Simulation summary

tetragonal MoRh3Zn2(110) in P4/mmm, #123, 8.0 Å film by PET-OMAD-S (machine-learned potential) => specific surface energy 2.16 J/m2
Sn2NiF6 in P-3, (10-10) surface, 15.2 Å film by r2SCAN => specific surface energy 0.05 J/m2
monoclinic Sc3PTe(010) in P21/m, #11, 7.8 Å film by PET-MAD-S 1.6 (machine-learned potential) => specific surface energy 1.33 J/m2
tetragonal SrCa2Au(110) in P4mm, #99, 8.0 Å film by HSE06 (remark: doubtful: it includes the strain energy of another functional's geometry) => specific surface energy 0.46 J/m2
tetragonal AgCu4(110) in I4/mmm, #139, 3.8 Å film by r2SCAN => specific surface energy 1.47 J/m2
orthorhombic Sr2GdO4(010) in Pbam, #55, 15.1 Å film by MACE-MPA-0 (machine-learned potential) => specific surface energy 0.79 J/m2
tetragonal Sc2InN3(100) in P4/nmm, #129, 9.6 Å film by vdW-DF2 (remark: doubtful: it includes the strain energy of another functional's geometry) => specific surface energy 2.04 J/m2
tetragonal Ru4Rh5(100) in I4/mmm, #139, 8.0 Å film by vdW-DF3-opt1 (remark: doubtful: it includes the strain energy of another functional's geometry) => specific surface energy 3.03 J/m2
orthorhombic Co5Pt6Cu(010) in Cmmm, #65, 17.1 Å film by r2SCAN => specific surface energy 2.14 J/m2
monoclinic Sc3Pd7(100) in C2/m, #12, 7.0 Å film by r²SCAN+SOC (remark: doubtful: it includes the strain energy of another functional's geometry) => specific surface energy 1.53 J/m2
Sc4TiIn5 in P4/mmm, (110) surface, 8.8 Å film by r2SCAN (remark: doubtful) => specific surface energy 1.07 J/m2
tetragonal Ru4RhPt3(110) in P4mm, #99, 9.5 Å film by PET-OMAD-S (machine-learned potential) => specific surface energy 2.76 J/m2
BaGaGeH in P3m1, (11-20) surface, 4.3 Å film by PBEsol => specific surface energy 0.79 J/m2
tetragonal CaAl2Te4(100) in I422, #97, 12.0 Å film by PBEsol => specific surface energy 0.19 J/m2
Sc5GeTe4 in I4/m, (100) surface, 13.7 Å film by LDA (remark: doubtful: it includes the strain energy of another functional's geometry) => specific surface energy 0.98 J/m2
orthorhombic MgOsO4(010) in Cmmm, #65, 16.2 Å film by r²SCAN+D3(BJ) => specific surface energy 1.04 J/m2
Ir2O2F3 in C2/c, (001) surface, 10.8 Å film by LDA (remark: doubtful: it includes the strain energy of another functional's geometry) => specific surface energy 1.86 J/m2
tetragonal Cd4SSe2Te(100) in I-42m, #121, 12.2 Å film by PET-OMAD-S (machine-learned potential) (remark: doubtful: the cell's symmetry or starting geometry may have kept it from a lower structure) => specific surface energy 0.64 J/m2
tetragonal Rh5Cu(110) in P4/mmm, #123, 5.7 Å film by r2SCAN => specific surface energy 2.51 J/m2
Ge2Si5C in Cm, (010) surface, 3.7 Å film by r²SCAN+D3(BJ)+SOC (remark: doubtful: it includes the strain energy of another functional's geometry) => specific surface energy 1.10 J/m2
rhombohedral RbLi2InCl6(11-20) in R-3, #148, 9.6 Å film by PET-OMAD-S+D3(BJ) (machine-learned potential) => specific surface energy 0.34 J/m2
monoclinic CoPdNi3(010) in Cm, #8, 3.8 Å film by r2SCAN => specific surface energy 2.15 J/m2
orthorhombic Na2PtSe2(100) in Cmc21, #36, 5.6 Å film by r2SCAN => specific surface energy 1.03 J/m2
tetragonal Rb2CdF2Cl2(100) in I4/mmm, #139, 6.9 Å film by LDA (remark: doubtful: it includes the strain energy of another functional's geometry) => specific surface energy 0.44 J/m2
orthorhombic MnAl2(010) in Fddd, #70, 5.9 Å film by r2SCAN (remark: doubtful) => specific surface energy 1.56 J/m2
VRh3Ga2 in P4/mmm, (110) surface, 8.0 Å film by r2SCAN => specific surface energy 1.83 J/m2
V2GaC MAX phase(10-10), 12.6 Å film by MS1 (remark: doubtful: it includes the strain energy of another functional's geometry) => specific surface energy 3.08 J/m2
orthorhombic Pd5Sn(110) in Cmme, #67, 9.1 Å film by HSE06 (remark: doubtful: it includes the strain energy of another functional's geometry) => specific surface energy 1.25 J/m2
fluorite CaF2(311), 4.9 Å film by r²SCAN+D4 => specific surface energy 1.23 J/m2 [measured: CaF2 (Fm-3m): surface energy = 0.45 J/m² (experimental)]
monoclinic HgZnSSe(010) in Pm, #6, 14.1 Å film by r2SCAN => specific surface energy 0.24 J/m2
rhombohedral KBiTe2(10-10) in R-3m, #166, 3.9 Å film by PBEsol => specific surface energy 0.39 J/m2
trigonal Ga2Al2P3As(11-20) in P3m1, #156, 3.9 Å film by PET-OMAD-S (machine-learned potential) => specific surface energy 0.71 J/m2